Simulation summary

B2 MnPd(110) (Pm-3m), thickness t = 8.7 Å
functional: LDA (VWN)
remark: not the ground state; doubtful: it includes the strain energy of another functional's geometry
specific surface energy: 1.75 J m⁻²

IrNiGe2 (Pmn2_1)
functional: DFT-PBE
theoretical energy gap: 0.00 eV

CaC2-I(110) (I4/mmm), thickness t = 13.5 Å
functional: DFT-r2SCAN
ionisation energy: 5.17 eV

TiWN (P3m1), neutral vacant Ti site, 27-atom supercell, referenced to the pure elements
functional: DFT-r2SCAN
remark: doubtful: it includes the strain energy of another functional's geometry
E_f: 3.07 eV